First-principles data

crystal & symmetry & functional & result \\
\hline
C12H14BrCuN2 & No. 2 & r2SCAN+rVV10 & elastic constant (C11) 16.6 GPa; elastic constant (C12) 9.3 GPa; elastic constant (C13) 13.3 GPa; elastic constant (C22) 30.0 GPa; elastic constant (C23) 12.0 GPa; elastic constant (C33) 24.5 GPa \\
RbPbPO4 & No. 11 & r2SCAN with spin–orbit coupling & valence spin splitting 0.00 meV; valence spin splitting coefficient α 0.00 eV Å; conduction spin splitting 0.00 meV; conduction spin splitting coefficient α 0.00 eV Å \\
ZrRhSn & P-62c & r2SCAN meta-GGA & shear modulus 68.0 GPa; Young's modulus 178 GPa; Poisson ratio 0.31; density 9.12 g/cm³; hydrostatic bulk modulus 153 GPa; universal anisotropy index 0.21 \\
SrIn2PaI8 & P2/m & r2SCAN+rVV10 & nearest neighbours (Pa–I) 2.98 Å; nearest neighbours (In–I) 3.24 Å; nearest neighbours (Sr–I) 3.24 Å \\
Na10O3Br4 & No. 139 & r2SCAN meta-GGA & energy above hull 1 meV/atom; cohesive energy 3.03 eV/atom; density 2.95 g/cm³ \\
Sr4Sb2S & No. 64 & HSE06 hybrid DFT & calculated least direct gap 1.62 eV; calculated band gap with spin-orbit coupling 1.48 eV; calculated least direct gap with spin-orbit coupling 1.48 eV \\
CoPt12Ga3 & No. 123 & r2SCAN meta-GGA & site moments (Co) 2.41 μB \\
Sc2PS & No. 166 & r2SCAN meta-GGA & electrons per atom (filled shells, Sc 3d) 1.9; band centre from the Fermi level (filled shells, Sc 3d) -3.54 eV; electrons per atom (filled shells, P 3p) 4.1; band centre from the Fermi level (filled shells, P 3p) -3.57 eV; electrons per atom (filled shells, S 3p) 4.8; band centre from the Fermi level (filled shells, S 3p) -5.21 eV \\